First-principles data

According to HSE06 with spin–orbit coupling, the In0.1875Al0.1875Ga0.625Sb/InxGa1−xSb (x = 0.1875) heterojunction grown on In0.1875Ga0.8125Sb(001) has a CBO (In0.1875Ga0.8125Sb − In0.1875Al0.1875Ga0.625Sb) of -0.205 eV, a VBO (In0.1875Al0.1875Ga0.625Sb − In0.1875Ga0.8125Sb) of -0.076 eV, a calculated band gap of In0.1875Al0.1875Ga0.625Sb of 0.653 eV and a calculated band gap of In0.1875Ga0.8125Sb of 0.372 eV.
According to a dielectric-dependent hybrid with spin–orbit coupling, the BaTiO3/KTaO3 heterojunction grown on KTaO3(001) (remark: this method failed a lab check: barrier for electrons) has a CBO (KTaO3 − BaTiO3) of 0.214 eV.
According to HSE06 with spin–orbit coupling, the InAs1−xPx (x = 0.6875)/InxGa1−xAs (x = 0.375) heterojunction grown on InP(110) has a CBO (In0.375Ga0.625As − InAs0.3125P0.6875) of -0.212 eV, a VBO (InAs0.3125P0.6875 − In0.375Ga0.625As) of -0.256 eV, a calculated band gap of InAs0.3125P0.6875 of 1.043 eV and a calculated band gap of In0.375Ga0.625As of 0.575 eV.
At the HSE06 with spin–orbit coupling level, InAs0.9375P0.0625/In0.8125Al0.1875P on InP(001) shows a CBO (In0.8125Al0.1875P − InAs0.9375P0.0625) of 0.687 eV, a VBO (InAs0.9375P0.0625 − In0.8125Al0.1875P) of 0.600 eV, a calculated band gap of InAs0.9375P0.0625 of 0.388 eV and a calculated band gap of In0.8125Al0.1875P of 1.676 eV.
At the HSE06 with spin–orbit coupling level, In0.5Al0.125Ga0.375P/AlAs on GaAs(110) shows a CBO (AlAs − In0.5Al0.125Ga0.375P) of -0.127 eV, a VBO (In0.5Al0.125Ga0.375P − AlAs) of 0.014 eV, a calculated band gap of In0.5Al0.125Ga0.375P of 2.082 eV and a calculated band gap of AlAs of 1.969 eV.
At the HSE06 with spin–orbit coupling level, the InxAl1−xP (x = 0.5625)/GaAs heterojunction grown on GaAs(001) shows a CBO (GaAs − In0.5625Al0.4375P) of -0.217 eV, a VBO (In0.5625Al0.4375P − GaAs) of -0.682 eV, a calculated band gap of In0.5625Al0.4375P of 2.203 eV and a calculated band gap of GaAs of 1.304 eV.
At the a dielectric-dependent hybrid with spin–orbit coupling level, the SrxPb1−xSnO3 (x = 0.5)/LaxY1−xScO3 (x = 0.5) heterojunction grown on KTaO3(001) (remark: this method failed a lab check: barrier for electrons) shows a CBO (La0.5Y0.5ScO3 − Sr0.5Pb0.5SnO3) of 2.424 eV.
According to HSE06 with spin–orbit coupling, the AlxGa1−xSb (x = 0.5625)/In0.3125Ga0.6875As0.5625Sb0.4375 heterojunction grown on InAs(001) has a CBO (In0.3125Ga0.6875As0.5625Sb0.4375 − Al0.5625Ga0.4375Sb) of -0.941 eV, a VBO (Al0.5625Ga0.4375Sb − In0.3125Ga0.6875As0.5625Sb0.4375) of -0.068 eV, a calculated band gap of Al0.5625Ga0.4375Sb of 1.224 eV and a calculated band gap of In0.3125Ga0.6875As0.5625Sb0.4375 of 0.215 eV.
At the HSE06 with spin–orbit coupling level, the AlxGa1−xSb (x = 0.75)/AlSb heterojunction grown on InAs(001) shows a CBO (AlSb − Al0.75Ga0.25Sb) of -0.012 eV, a VBO (Al0.75Ga0.25Sb − AlSb) of 0.118 eV, a calculated band gap of Al0.75Ga0.25Sb of 1.313 eV and a calculated band gap of AlSb of 1.419 eV.
At the HSE06 with spin–orbit coupling level, the InAs1−xSbx (x = 0.625)/InxAl1−xSb (x = 0.4375) heterojunction grown on InAs0.375Sb0.625(110) (remark: a layer has next to no gap) shows a CBO (In0.4375Al0.5625Sb − InAs0.375Sb0.625) of 0.993 eV, a VBO (InAs0.375Sb0.625 − In0.4375Al0.5625Sb) of 0.063 eV, a calculated band gap of InAs0.375Sb0.625 of -0.033 eV and a calculated band gap of In0.4375Al0.5625Sb of 1.023 eV.
According to HSE06 with spin–orbit coupling, the ZnO/CdxZn1−xO (x = 0.125) heterojunction grown on ZnO(0001) has a CBO (Cd0.125Zn0.875O − ZnO) of -0.299 eV, a calculated band gap of ZnO of 2.472 eV and a calculated band gap of Cd0.125Zn0.875O of 2.120 eV.
According to HSE06 with spin–orbit coupling, the MgSe/Zn0.375Cd0.625S0.4375Se0.5625 heterojunction grown on InP(001) has a CBO (Zn0.375Cd0.625S0.4375Se0.5625 − MgSe) of -1.005 eV, a VBO (MgSe − Zn0.375Cd0.625S0.4375Se0.5625) of -0.654 eV, a calculated band gap of MgSe of 3.524 eV and a calculated band gap of Zn0.375Cd0.625S0.4375Se0.5625 of 1.864 eV.
At the HSE06 with spin–orbit coupling level, the GaP1−xSbx (x = 0.75)/InxGa1−xP (x = 0.9375) heterojunction grown on In0.9375Ga0.0625P(001) shows a CBO (In0.9375Ga0.0625P − GaP0.25Sb0.75) of -0.461 eV, a VBO (GaP0.25Sb0.75 − In0.9375Ga0.0625P) of 0.995 eV, a calculated band gap of GaP0.25Sb0.75 of 0.877 eV and a calculated band gap of In0.9375Ga0.0625P of 1.412 eV.
According to HSE06 with spin–orbit coupling, the Si/Si0.25Ge0.625Sn0.125 heterojunction grown on Si0.75Ge0.25(001) has a CBO (Si0.25Ge0.625Sn0.125 − Si) of 0.352 eV, a VBO (Si − Si0.25Ge0.625Sn0.125) of -0.926 eV, a calculated band gap of Si of 0.961 eV and a calculated band gap of Si0.25Ge0.625Sn0.125 of 0.387 eV.
At the a dielectric-dependent hybrid with spin–orbit coupling level, the Y0.5Bi0.5Al0.5Lu0.5O3/SrxCa1−xSnO3 (x = 0.5) heterojunction grown on SrTiO3(001) (remark: this method failed a lab check: barrier for electrons) shows a CBO (Sr0.5Ca0.5SnO3 − Y0.5Bi0.5Al0.5Lu0.5O3) of -0.998 eV.
According to HSE06 with spin–orbit coupling, the In0.0625Al0.0625Ga0.875P/AlxGa1−xAs (x = 0.625) heterojunction grown on GaAs(001) has a CBO (Al0.625Ga0.375As − In0.0625Al0.0625Ga0.875P) of 0.247 eV, a VBO (In0.0625Al0.0625Ga0.875P − Al0.625Ga0.375As) of 0.011 eV, a calculated band gap of In0.0625Al0.0625Ga0.875P of 1.697 eV and a calculated band gap of Al0.625Ga0.375As of 1.955 eV.
At the HSE06 with spin–orbit coupling level, In0.5625Ga0.4375As/In0.5625Al0.4375As on In0.5625Al0.4375As(001) shows a CBO (In0.5625Al0.4375As − In0.5625Ga0.4375As) of 0.457 eV, a VBO (In0.5625Ga0.4375As − In0.5625Al0.4375As) of 0.243 eV, a calculated band gap of In0.5625Ga0.4375As of 0.586 eV and a calculated band gap of In0.5625Al0.4375As of 1.286 eV.
At the HSE06 with spin–orbit coupling level, CdTe/Hg0.6875Zn0.3125Te on CdTe(001) shows a CBO (Hg0.6875Zn0.3125Te − CdTe) of -0.696 eV, a VBO (CdTe − Hg0.6875Zn0.3125Te) of -0.394 eV, a calculated band gap of CdTe of 1.266 eV and a calculated band gap of Hg0.6875Zn0.3125Te of 0.176 eV.
At the HSE06 with spin–orbit coupling level, the Zn0.875Cd0.125S0.3125Se0.6875/Zn0.375Cd0.5Mg0.125S heterojunction grown on GaAs(001) shows a CBO (Zn0.375Cd0.5Mg0.125S − Zn0.875Cd0.125S0.3125Se0.6875) of -0.265 eV, a VBO (Zn0.875Cd0.125S0.3125Se0.6875 − Zn0.375Cd0.5Mg0.125S) of 0.654 eV, a calculated band gap of Zn0.875Cd0.125S0.3125Se0.6875 of 2.325 eV and a calculated band gap of Zn0.375Cd0.5Mg0.125S of 2.714 eV.
At the HSE06 with spin–orbit coupling level, the Al0.375Ga0.625As0.4375Sb0.5625/In0.375Ga0.625As0.375Sb0.625 heterojunction grown on InP0.8125Sb0.1875(001) shows a CBO (In0.375Ga0.625As0.375Sb0.625 − Al0.375Ga0.625As0.4375Sb0.5625) of -0.437 eV, a VBO (Al0.375Ga0.625As0.4375Sb0.5625 − In0.375Ga0.625As0.375Sb0.625) of -0.262 eV, a calculated band gap of Al0.375Ga0.625As0.4375Sb0.5625 of 1.034 eV and a calculated band gap of In0.375Ga0.625As0.375Sb0.625 of 0.336 eV.
At the HSE06 with spin–orbit coupling level, In0.875Al0.125As0.0625Sb0.9375/InSb on InSb(110) shows a CBO (InSb − In0.875Al0.125As0.0625Sb0.9375) of 0.044 eV, a VBO (In0.875Al0.125As0.0625Sb0.9375 − InSb) of -0.034 eV, a calculated band gap of In0.875Al0.125As0.0625Sb0.9375 of 0.068 eV and a calculated band gap of InSb of 0.077 eV.
According to a dielectric-dependent hybrid with spin–orbit coupling, the PbZrO3/BaZrO3 heterojunction grown on BaZrO3(001) (remark: this method failed a lab check: barrier for electrons) has a CBO (BaZrO3 − PbZrO3) of 1.280 eV.
At the HSE06 with spin–orbit coupling level, the GaAs1−xSbx (x = 0.625)/In0.5Al0.3125Ga0.1875As heterojunction grown on InP(001) shows a CBO (In0.5Al0.3125Ga0.1875As − GaAs0.375Sb0.625) of -0.238 eV, a VBO (GaAs0.375Sb0.625 − In0.5Al0.3125Ga0.1875As) of 0.704 eV, a calculated band gap of GaAs0.375Sb0.625 of 0.648 eV and a calculated band gap of In0.5Al0.3125Ga0.1875As of 1.114 eV.
At the a dielectric-dependent hybrid with spin–orbit coupling level, β-AlGaO3/β-Al0.5Ga1.5O3 on β-Al0.25Ga1.75O3(−201) shows a CBO (β-Al0.5Ga1.5O3 − β-AlGaO3) of -0.497 eV, a calculated band gap of β-AlGaO3 of 6.143 eV and a calculated band gap of β-Al0.5Ga1.5O3 of 5.489 eV.